Calculated properties

According to DFT (r2SCAN), rhombohedral KClF6 (R-3m) (+1.6% biaxial strain in the (11-20) plane) (remark: doubtful: two programs disagree under PBEsol) has an electron effective mass of 1.86 m_e.